Within r²SCAN, a (010)-oriented surface of AlBP2 (Cm) (8.3 Å film) is found to have a work function of 5.16 eV.